DFT results

BN (P-6m2), sheet, 1 layer
functional: rev-vdW-DF2
cleaving energy: 0.36 J/m2

ordered Sn0.2Si0.3Ge0.5 (Cm, no. 8), neutral Si vacancy (site 1 of 2), simulation box of 30 atoms
functional: DFT-r2SCAN
mean radial shift ⟨Δr⟩ of the defect's first neighbours (negative if inward): -0.249 Å
maximum change in position of a host atom: 0.458 Å

α-quartz silicon dioxide, (0001) surface, film 5.4 angstroms in thickness
functional: DFT-PBEsol
electron affinity χ: 4.78 eV
observed: SiO2 (amorphous): electron affinity 0.9 eV (300 K, approximate)

SnSi3 (Fmm2), (010) surface, 19.2 Å film, hydrogen-capped
functional: DFT-r2SCAN
electron affinity χ: 3.80 eV

orthorhombic distrontium silicide, (010) surface, film 7.7 angstroms in thickness
functional: DFT-PBE
E_surf: 0.62 J/m2

Hf3ZrC4 (Pmmm)
functional: DFT-r2SCAN
density of states N(E) averaged over approximately EF ± 0.4 eV: 0.126 states/eV per atom

Zn5S3SeTe (Imm2, no. 44)
functional: PET-OMAD-S+D3(BJ) (machine-learned potential)
ΔHf: -0.68 eV atom⁻¹

W3AlMo2N6 (Cm, no. 8)
functional: PET-OMat-S (machine-learned potential)
remark: doubtful: the cell and its end members may not have kept one structure
formation energy referenced to the Cm phases of WMoN2 and WAlN2: 12.86 meV atom⁻¹

NiAl5 (P2/m, no. 10), (001) surface, film 19.4 angstroms in thickness
functional: r2SCAN+rVV10
remark: doubtful: it includes the strain energy of another functional's geometry
E_surf: 1.05 J/m2

Si2N2O (disilicon dinitride oxide), (010) film, roughly 8 Å in thickness, outermost N sites occupied by As
functional: r2SCAN+D3(BJ)
calculated band gap: 1.31 eV

TaNbW2 (C2/c)
functional: DFT-PBE
density of states N(E) averaged over approximately EF ± 0.2 eV: 0.750 states/eV per atom

Sn4As3 (R-3m, no. 166), neutral Sn vacancy (6-fold site), simulation box of 28 atoms
functional: optB88-vdW
density of states N(E) averaged over approximately EF ± 0.4 eV: 0.364 states/eV per atom

In4AlP4Sb (I-4)
functional: DFT-PBEsol
ΔHf: -0.24 eV atom⁻¹

Al2PAs (P3m1), (11-20) surface, 3.9 Å film
functional: DFT-PBEsol
valence band maximum below the vacuum level: 5.86 eV

Si6CN7 (Pm), close pair
functional: PBEsol+D3
calculated max. energy gap near EF: 2.378 eV
calculated electronic gap between occupied and empty levels: 0.262 eV

face-centered cubic gold, (001) surface, film 10.2 angstroms in thickness
functional: LDA (VWN)
calculated band gap: 0.00 eV
observed: bulk Au (Fm-3m): band gap 0 eV (a metal, no gap)